Simulation summary

Sb<sub>Ge</sub> (site 2 of 6) in triclinic ordered Sn<sub>0.25</sub>Ge<sub>0.375</sub>Si<sub>0.375</sub> (space group No. 1) (1 in 12) was studied in r2SCAN (remark: doubtful: it includes the strain energy of another functional's geometry), where its substitution energy E<sub>sub</sub> equals 0.75 eV. Ti substituting for Y (site 3 of 4) in YInN2 (space group Imm2) (1 in 8) was studied in r²SCAN+D3(BJ)-ATM (remark: doubtful: it includes the strain energy of another functional's geometry), where its substitution energy E<sub>sub</sub> equals 1.20 eV. Within PBE, N<sub>S</sub> in trigonal ordered Cd<sub>0.5</sub>Zn<sub>0.5</sub>S<sub>0.5</sub>Se<sub>0.5</sub> (space group No. 156) (under -1% of biaxial strain in the (0001) plane (on the ordered crystal's own axes), 1 in 9) is found to have a substitution energy E<sub>sub</sub> of 3.37 eV. Lu substituting for Th in ThPt2 (space group Fd-3m) (1 in 8) was studied in r2SCAN, where its substitution energy E<sub>sub</sub> equals -0.56 eV. Within TPSS, In<sub>Sn</sub> in zeta′-Au<sub>5</sub>Sn (1 in 4) (remark: doubtful: it includes the strain energy of another functional's geometry) is found to have a substitution energy E<sub>sub</sub> of -0.01 eV. Te<sub>Sb</sub> in orthorhombic ordered AlAs<sub>0.75</sub>Sb<sub>0.25</sub> (space group No. 25) (1 in 4) was studied in TPSS (remark: doubtful: it includes the strain energy of another functional's geometry), where its substitution energy E<sub>sub</sub> equals 0.40 eV. As<sub>Ge</sub> (next to 1 C) in monoclinic Ge<sub>3</sub>Si<sub>2</sub>C (space group No. 8) (1 in 18) was studied in PET-MAD-S 1.6 (machine-learned potential), where its substitution energy E<sub>sub</sub> equals 0.42 eV. Within PBEsol, Ti<sub>Y</sub> in trigonal YSc<sub>2</sub>N<sub>3</sub> (space group No. 164) (1 in 6) is found to have a substitution energy E<sub>sub</sub> of -0.26 eV. Zn substituting for Ag in rock-salt AgCl (space group Fm-3m) (1 in 16) was studied in r2SCAN (remark: doubtful: it includes the strain energy of another functional's geometry), where its substitution energy E<sub>sub</sub> equals 0.43 eV. Y<sub>Zr</sub> in rutile-type zirconium oxide (space group No. 136) (1 in 8) was studied in optB88-vdW (remark: doubtful: it includes the strain energy of another functional's geometry), where its substitution energy E<sub>sub</sub> equals 2.26 eV. Within AM05, P substituting for S in LiScS2 (space group R-3m) (1 in 26) (remark: doubtful: it includes the strain energy of another functional's geometry) is found to have a substitution energy E<sub>sub</sub> of 3.32 eV. Within PBE, Sb<sub>Si</sub> (next to 3 C and 1 Si) in rhombohedral ordered Ge<sub>1.5</sub>Si<sub>1.5</sub>C (space group No. 160) (1 in 12) is found to have a substitution energy E<sub>sub</sub> of 0.98 eV.